| Compound | Symmetry | Theory | Remark | E$_f$ [eV per atom] | measured |
|---|---|---|---|---|---|
| ZrC (zirconium monocarbide) | P6/mmm | MACE-MPA-0 (machine-learned potential) | - | -0.17 | ZrC (Fm-3m): formation enthalpy -48.5 kcal/mol (298 K) |
| ZrRuCoAl | F$\bar{4}$3m | r2SCAN | - | -0.63 | - |
| TaRuN$_2$ | Pmm2 | BLYP | doubtful: it includes the strain energy of another functional's geometry | -0.43 | - |
| HfZrGe$_2$O$_8$ | Cmmm | LDA | doubtful: it includes the strain energy of another functional's geometry | -2.89 | - |